At the PW6B95-D3(BJ)//ωB97X-D3(BJ) level, the reactant complex of the gas-phase abstraction Ir(EtCp)(CO)2 + NH2 → Ir(cyclo[C(CH2CH2)CHCHCHCH])(CO)2 + NH3 (doublet) (remark: not checked against measurements) shows a relative enthalpy at 298 K (vs. separated reactants) of -14.9 kJ mol⁻¹.

At the rev-vdW-DF2 level, HCOOH* → CHOH* + O* on Mo(321) already carrying 2.7 × 10¹⁴ CH₂CHCH₂/cm² (1.11 nm² cell) (remark: not checked against measurements) shows a surface reaction energy ΔE, each adsorbate in its own cell of -1.03 eV.

According to HSE06 on r2SCAN geometries, an O atom (bonded to 1 In and 2 Ga; 3.05 Å from the defect) at an O vacancy holding one H (charge -1; as H on metal; the missing O was bonded to 1 In and 2 Ga; nearest metals Ga at 1.3 Å, Ga at 2.0 Å, In at 2.2 Å, Ga at 3.5 Å and Ga at 3.6 Å) in amorphous In-Ga oxide (In:Ga = 1:5) (remark: such values missed their lab check; a learned potential made the glass; metals trap two of the electrons, and in HSE06 such forms are almost never as stable as charge +1; the sign means little, as η is near 1) has a ¹⁷O quadrupole coupling constant (C_Q) of 5.57 MHz.

At the rev-vdW-DF2 level, subsurface interstitial N under the stepped Ru(10-15) surface (the most weakly bound atom of an adsorbed layer of 4.9 N atoms/nm² (5 per cell), with the others left on the surface, most stable site up to 2.15 Å deep) shows a z(N) − z(top atoms of clean surface) of -1.01 angstrom, a shortest N–Ru distance of 1.86 angstrom, a nearest-neighbor N–N distance between this atom and the rest of the layer of 3.12 angstrom and a q_Bader(N) of -0.92 e.

At the optB88-vdW//rev-vdW-DF2 level, the reaction Mo(C6H6)2* → Mo(cyclo[CCHCHCHCHCH])(C6H6)* + H* on Si-terminated tetragonal MoSi2(112) precovered with 4.8 I per nm² (1.65 nm² cell) (remark: the same calculation in rev-vdW-DF2 missed its lab check on clean surfaces' barriers; the surface itself rearranges; the layer rearranges into a higher form than its reference, and a lower one may exist; any barrier to entering the layer is left out; only an estimate, as no saddle converged) shows an apparent activation energy relative to the gas-phase reactant of -0.01 eV.

According to optB88-vdW//rev-vdW-DF2, Sc(N(CH3)2)3 adsorbed on Al/Sc-terminated Al3Sc(111) precovered with 5.4 C2H5 per nm² (2.03 nm² cell) (remark: a rough estimate, and no saddle; the path's top lies elsewhere) has an energy barrier for the molecule to penetrate the adlayer, relative to the gas phase of 1.25 eV.

At the binary-encounter-Bethe (BEB) theory on G0W0 levels//ωB97X-D3(BJ) level, gaseous Mg(SiMe3)Cl (name: chloro(trimethylsilyl)magnesium) (remark: not checked against measurements) shows a total electron-impact ionization cross section at 10 eV of 0.339 Å², a total electron-impact ionization cross section at 12 eV of 1.32 Å², a total electron-impact ionization cross section at 15 eV of 4.00 Å², a total electron-impact ionization cross section at 20 eV of 9.07 Å², a total electron-impact ionization cross section at 30 eV of 15.4 Å² and a total electron-impact ionization cross section at 50 eV of 19.7 Å².

At the RPBE//rev-vdW-DF2 level, the reaction Ir(acac)3* + O* → Ir(acac)2* + CH3C(O)2CHC(CH3)O* on Ir(100) (acac: acetylacetonate) (remark: the saddle is only one stage's, and another may be higher; DFT didn't follow the whole path) shows an activation barrier with respect to the separately adsorbed reactants of 1.76 eV.

At the DFT-HSE06 level, a S–H defect pair (S_Si–Hᵢ) in silicon (in its lowest form at each charge) shows a lowest principal value of the force dipole tensor at defect charge q = 0 (positive when it dilates the crystal) of 1.8 eV, a P2 (q = 0), elastic dipole tensor eigenvalue with P1 ≤ P2 ≤ P3 (positive for expansion) of 1.8 eV and a maximum eigenvalue of the elastic dipole tensor Pij for q = 0 (positive = expansive) of 3.6 eV.

According to r2SCAN+rVV10//rev-vdW-DF2, the reaction Cu(acac)2* → Cu(CH3C(O)CHC(CH2)O)(acac)* + H* on Al/Cu-terminated θ-CuAl2(101) (acac: acetylacetonate) (remark: this method puts whole depositions too far uphill) has a surface reaction energy ΔE, each adsorbate in its own cell of 0.02 eV.

According to r2SCAN+rVV10//rev-vdW-DF2, IrF6 adsorbed on Si-terminated IrSi(011) (axes b < a < c) precovered with 7.6 CH3 per nm² (1.57 nm² cell) (remark: the same calculation in rev-vdW-DF2 missed its lab check on clean surfaces; the layer rearranges into a higher form than its reference, and a lower one may exist; it may split as it lands) has a ΔE_ads relative to the clean surface (positive = weaker adsorption) of 1.47 eV.

According to optB88-vdW//rev-vdW-DF2, the reaction Al(iPr-amd)Cl* → AlCl* + iPr-amd* on Al-terminated NiAl(100) (iPr-amd: N,N'-diisopropylacetamidinate) (remark: this method puts whole depositions too far uphill) has a surface reaction energy ΔE, each adsorbate in its own cell of -0.25 eV.

At the ωB97M-V/SMD//B3LYP-D4 level, oxidation of the Si-Si bond of SiH(SiH₃)₂-SiH₃ (Si cluster model) by H₂O₂(aq) with H₃O⁺(aq) (3 further explicit waters, etchant at 1 mol/L, its parts already together, one-step oxidation) (remark: this method missed its lab check; the change with temperature is unreliable) shows a log₁₀(k_TST/s⁻¹) per bond (80 °C, [preassociated etchant] = 1 M) of -8.6.

According to ωB97X-D3(BJ), the initial complex of InH₂F with BH₃ on the gas-phase ligand-exchange pathway to InH₃ + BH₂F (singlet) has a ΔS(298 K, 1 bar) relative to separated reactants of -133.5 J/(mol K), a bond length d_In–B of the additional bond between the two reacting species of 2.33 angstrom, a Mayer bond order (MBO) of the additional In–B bond linking the reactants of 0.39, a bond length d_H–B of the additional bond between the two reacting species of 1.29 angstrom, a Mayer bond order (MBO) of the additional H–B bond linking the reactants of 0.61 and a Hirshfeld fragment charge (first reactant) of 0.23 e.

According to r2SCAN+rVV10, the reaction SiH4(g) + H* → SiH3* + H2(g) (exchange with a surface group; the molecule's Si atom gives one of its own H atoms to the leaving group, and takes the surface's) at a surface Si atom on H-covered 4H-SiC(0001) (0.98 nm² cell) (remark: the path's product lies well above the lowest) has a ZPE correction to the reaction energy, separated reactants → separated products of -0.16 eV.

At the level of a mean-field microkinetic model on RPBE//rev-vdW-DF2 (worse than guessing on published processes), thermal ALD of TiSi₂ on Si/Ti-terminated C54-TiSi₂(131) (axes a < b < c) from TiCl₄, then SiH₄, then H₂ (doses: 10 Pa for 2 s then 100 Pa for 10 s then 100 Pa for 10 s, with 5 s purges) (remark: this model missed its lab check; some by-products' volatility is assumed; saturation is unsure, as dense layers rebuild the surface; no growth of TiSi2; that may be false, as this functional puts deposition too far uphill) shows a net growth per cycle (GPC) of Si at 100 °C of 0.00 atoms/nm², a net growth per cycle (GPC) of Ti at 100 °C of 0.00 atoms/nm², a net growth per cycle (GPC) of Si at 200 °C of 0.00 atoms/nm², a net growth per cycle (GPC) of Ti at 200 °C of 0.00 atoms/nm², a net growth per cycle (GPC) of Si at 300 °C of 0.051 atoms/nm² and a net growth per cycle (GPC) of Ti at 300 °C of 0.026 atoms/nm².

According to DD-r2SCAN, a W dopant on a Hf site in o-hafnium oxide (Pca2₁, No. 29) (net spin 0 μB at charge +2 and 1 μB at charge +1) (remark: such values missed their lab check) has a 0 K emission peak width (FWHM) for capture of a CBM electron by the +2 charge state of 0.52 eV and a PL band width W(0 K) for hole capture by the +1 state of 0.52 eV.

At the r2SCAN with semicore states level, an O atom (bonded to 3 Ga at 1.87 to 1.89 Å) in amorphous 1:4:1 indium-gallium-zinc oxide (defect-free, quenched sample 5) (remark: such values missed their lab check; a learned potential made the glass) shows a ¹⁷O quadrupole coupling constant (C_Q) of 5.97 MHz.

At the HISS + one-dimensional multiphonon theory with HSE06 coupling level, Zn on Ga's site next to a vacancy of N in wurtzite GaN (P63mc) (net spin 1 μB at charge +1 and 0 μB at charge 0) (remark: one charge is never the lowest (negative U); such values missed their lab check badly, and real capture can be far faster) shows a hole capture cross-section σp at 300 K via direct multiphonon emission, defect charge q = 0 before capture of 4.7e-16 cm².

According to HSE06-D3(BJ)//r2SCAN+rVV10, the reaction O-SnMe(NMe2)2* + O3 → O-Sn(NMe2)2(OOOMe)* (oxidant's insertion; following O-H* + SnMe(NMe2)3 → O-SnMe(NMe2)2* + HNMe2; the grafted Sn is bonded to one O of the surface) on OH-terminated α-cristobalite SiO₂(101), 4.9 single SiOH/nm² (1.63 nm² cell) (remark: not checked against measurements; a spin crossing wasn't calculated; a structure isn't fully relaxed; its electronic state is in doubt; one determinant describes ozone poorly; the surface has already gained unpaired spins) has an activation energy from the adsorbed state of 1.25 eV.

At the r2SCAN molecular dynamics level, the recoil ejection of SiF2 from the surface of rearranged form of amorphous Si3N4 with NH2 and NH, then modified (added HF: 6.9 per nm²) (kick along the outward normal to the group SiF2 as a whole, which has 2 Si-N bonds to the surface and whose Si lies 3.41 Å below the highest atom, 1.16 nm² cell at 0 K, one trajectory after a recoil of 14.59 eV) (remark: a learned potential made the glass) shows a potential energy gain after 158.86 fs of 10.01 eV and a potential energy gain after 209.94 fs of 10.10 eV.

According to DFT-HSE06, an Ag dopant on an Al site in Al₇BN₈ (Cm, No. 8) (an ordered alloy, on the 4b site with 4 N neighbours at a mean 1.90 Å, with the pure elements as reservoirs) (remark: not checked against measurements) has a ΔEf(q = -2) with the Fermi energy at the VBM of 11.87 eV.

At the RPBE on r2SCAN geometries level, a Cd dopant on a Ta site in ditantalum nitride (P3̄1m, No. 162) (remark: not checked against measurements) shows a defect formation energy of dissolved Cd, chemical potentials fixed by bulk Cd and bulk Ta of 3.26 eV.

At the binary-encounter-Bethe (BEB) theory on G0W0 levels//ωB97X-D3(BJ) level, gaseous TiCl2I (name: dichloroiodotitanium) (remark: not checked against measurements) shows a total electron-impact ionization cross section at 10 eV of 0.0152 Å², a total electron-impact ionization cross section at 12 eV of 0.710 Å², a total electron-impact ionization cross section at 15 eV of 3.25 Å², a total electron-impact ionization cross section at 20 eV of 7.20 Å², a total electron-impact ionization cross section at 30 eV of 12.0 Å² and a total electron-impact ionization cross section at 50 eV of 15.1 Å².

At the RPBE//rev-vdW-DF2 level, the surface reaction SiI₂CH₃_ads → CH₃_ads + SiI₂_ads at the Si/Ti-terminated (0001) surface of Ti₅Si₃ (remark: the program warned about an electronic state) shows a forward barrier Ea,fwd, referenced to the adsorbed reactant of 1.57 eV.

At the r2SCAN molecular dynamics level, the recoil ejection of SiO from the surface of Si₀.₅Ge₀.₅(100)-(2 × 1) with singly H-capped dimer atoms and 13.1 × 10¹⁴ cm⁻² of added O (kick along the outward normal to the group SiO as a whole with ligands that it shared with its neighbours, which has 3 Si-O and 1 O-Si bonds to the surface and whose Si lies 4.83 Å below the highest atom, 1.22 nm² cell at 0 K, one trajectory after a recoil of 22.4 eV) shows a Δz of SiO at 64.47 fs of 3.54 angstrom, a Δz of SiO at 81.25 fs of 4.03 angstrom, a Δz of SiO at 103.75 fs of 4.52 angstrom, a Δz of SiO at 129.25 fs of 5.03 angstrom, a Δz of SiO at 159.11 fs of 5.51 angstrom and a Δz of SiO at 191.71 fs of 6.01 angstrom.

According to r2SCAN with semicore states, a Zn atom (bonded to 4 O at 1.93 to 2.03 Å) (the lower in coupling of 2 such) in amorphous 2:1:2 indium-gallium-zinc oxide (defect-free, quenched sample 6) (remark: such values missed their lab check; a learned potential made the glass) has a ⁶⁷Zn NMR quadrupolar coupling parameter C_Q of -16.7 MHz.

At the rev-vdW-DF2 level, CHC(C)N on the mixed cobalt/silicon-terminated CoSi₂ (110) surface (remark: this method missed its lab check) shows a formation energy relative to CH₄(g), NH₃(g) and H₂(g) of 4.01 eV.

At the ωB97M-V//r2SCAN+rVV10 level, the reaction PH3(g) → PH2* + H* (dissociative adsorption; PH2 goes to the Ga atom and H to the Bi atom) at two bonded surface atoms (bare Ga and bare Bi) on clean GaAs(110) (1.35 nm² cell) (remark: not checked against measurements) shows an E_ads before reaction (negative = bound) of -0.77 eV and an E(product) − E(separated reactants) of 0.14 eV.

According to DFT-r2SCAN, a vacancy–H defect pair (V_O–Hᵢ) in C-type yttrium oxide (charge +1, C1 symmetry, local vibrational mode: the highest of 3) (remark: the H fills the vacancy) has a H→D isotope shift of the defect's harmonic vibrational frequency of -311.3 1/cm and a ν(H)/ν(D) (harmonic, H → D at the defect) of 1.398.

At the r2SCAN with HSE06 band edges level, As at an interstitial site in orthorhombic lead zirconate (in the growth that favours it most, with chemical potentials relative to the elements of -0.07 eV for As) (remark: a lower state may be missing; an unsure finite-size correction; not checked against measurements) shows a ΔEf(q = +5) with the Fermi energy at the VBM of -5.87 eV.

According to DD-r2SCAN, an As dopant on an Al site in aluminum nitride (net spin 0 μB at charge +2 and 1 μB at charge +1) (remark: one charge is never the lowest (negative U)) has a total mass-weighted distortion ΔQ (+2/+1) of 1.80 amu^½ Å and a maximum ionic displacement between the +2 and +1 charge states of 0.37 angstrom.